{"compound": "MgAg₃Zn₃", "system": "thin (0001)-oriented layer, ≈9-Å-thick layer with the outermost Ag substituted by Cu, indices in the ordered crystal's lattice basis", "method": "HSE06 hybrid DFT", "calculated band gap [eV]": 0.00}
{"compound": "Sc2GeTe4", "space_group": "P-1", "method": "DFT-LDA", "calculated band gap [eV]": 0.31}
{"compound": "Ta₂NbP₃ (101̄0)", "space_group": "R32, No. 155", "system": "d_slab = 8.2 Å", "method": "HSE06 hybrid DFT", "calculated band gap [eV]": 0.00}
{"compound": "CdI2-type SiS₂", "system": "2D slab, 2 layers thick", "method": "HISS", "calculated band gap [eV]": 2.70}
{"compound": "Al2Te3", "space_group": "Cc", "experiment": "Al2Te3 (phase not stated): band gap 2.5 eV", "method": "r2SCAN meta-GGA", "calculated band gap [eV]": 1.85}
{"compound": "Al₃GaSe₄TeS", "space_group": "Pm, No. 6", "method": "HSE06 hybrid DFT", "calculated band gap [eV]": 2.67}
{"compound": "Ta2RuN3", "space_group": "P-62m", "system": "(10-10) surface, 17.7 Å film", "method": "r2SCAN+SOC", "calculated band gap [eV]": 0.00}
{"compound": "ScHfZn2", "space_group": "Fm-3m", "method": "HISS", "calculated band gap [eV]": 0.00}
{"compound": "Hg₂ZnS₃ (100)", "space_group": "Cmc2₁, No. 36", "system": "d_slab = 6.0 Å", "method": "HISS", "calculated band gap [eV]": 2.92}
{"compound": "Y₂PtSi", "space_group": "P2₁/m, No. 11", "method": "HSE06 hybrid DFT", "calculated band gap [eV]": 0.00}
{"compound": "NaAlSe₂ (010)", "space_group": "C2/c, No. 15", "system": "d_slab = 13.2 Å", "method": "HSEsol", "calculated band gap [eV]": 3.66}
{"compound": "Pb2O3", "system": "(001) film, about 9 Å thick, with Sn for the outermost Pb", "method": "HSE06 hybrid DFT", "calculated band gap [eV]": 1.56}
{"compound": "BaPbF₆", "space_group": "R3̄, No. 148", "method": "HSE06 hybrid DFT", "calculated band gap [eV]": 5.52}
{"compound": "Na₅SbO₅", "space_group": "C2/m, No. 12", "method": "HSE06 hybrid DFT", "calculated band gap [eV]": 3.44}
{"compound": "Ga₅PAs₃Sb (010)", "space_group": "Cm, No. 8", "system": "d_slab = 6.0 Å", "method": "HISS+SOC", "calculated band gap [eV]": 0.94}
{"compound": "ScAuZnIn (110)", "space_group": "F4̄3m, No. 216", "system": "d_slab = 7.0 Å", "method": "HSE06 hybrid DFT", "calculated band gap [eV]": 0.00}